When the Be–H complex (Be_{C}–H_{i}) in cubic diamond (C) (charge -1, Cs symmetry, atom: the defect's H, with 1 C and 1 Be as neighbours) is calculated with r²SCAN, the ω_E (stiffest axis, all other atoms clamped) is 2768 cm-1, the second-highest vibrational wavenumber from the single-atom partial Hessian (all other atoms frozen) is 1907 cm-1 and the ν̃_E (softest axis, all other atoms fixed) is 980 cm-1.

We ran PBE0-D3(BJ)//ωB97X-D3(BJ) on gaseous Sn(hmds) (name: (bis(trimethylsilyl)amido)tin) (remark: not checked against measurements) and found that its VIE is 6.07 eV, its adiabatic ionisation energy is 5.70 eV, its vertical first electron affinity is 0.83 eV, its adiabatic EA is 1.13 eV and its anion vertical detachment energy is 1.31 eV.